At the HSE06+D3 level, C8H4N2O2 [P21/c, No. 14] shows an average distance from the O site to its 2 nearest neighbors of 1.366 angstrom.